Calculated properties

* bare (0001) face of ruthenium, reaction HfCl4 → HfCl3* + Cl* at a full inhibitor layer of 1,3-diisopropylimidazol-2-ylidene (bound by IiPr → C9H15N2* + ½ H2; 1.9 per nm²), slab cell with a surface area of 1.57 nm²: r2SCAN+rVV10 (remark: an unconfirmed saddle; the inhibitors move aside, over an unknown barrier) transition-state Bader charge of the reacting Hf atom 1.99 e, transition-state Bader charge of the reacting Cl atom -0.58 e